Crystal	Symmetry	Case	Theory	Remark	Vacuum work function [eV]	measured
(110) CsCl-type CoTi surface	-	d_slab = 12.7 Å	vdW-DF2	-	3.75	-
(001) cadmium surface	I4/mmm	d_slab = 7.2 Å	r2SCAN meta-GGA	doubtful	3.99	Cd (P63/mmc): work function = 4.22 eV (relatively uncertain, contact potential difference)